DFT results

Calculations on NaCl-type baria with HSE12 yield a theoretical widest gap near the Fermi level of 3.685 eV and a theoretical gap between filled and empty levels of 3.685 eV. Experimentally, BaO (Fm-3m) has a band gap of 3.98 eV (NaCl structure, 2 K, direct, at X).
Calculations on a (001)-oriented surface of Rh-In compound Rh5In6 (No. 71) (film thickness 6.8 Å) with r2SCAN+SOC yield a work function of 4.49 eV.
Calculations on a neutral Se antisite on the Te site (Se(Te)) (next to 1 Ga and 5 In) in GaIn2Te2Se (No. 107) (relative to the pure elements, supercell of 30 atoms) with PBEsol yield a defect formation energy of -0.35 eV.
Calculations on a (11-20)-oriented surface of strontium copper silicide (Sr2CuSi) (No. 160) (film thickness 4.2 Å) with HSE06 yield a density of states within about 0.2 eV of the Fermi level of 0.500 states/eV per atom.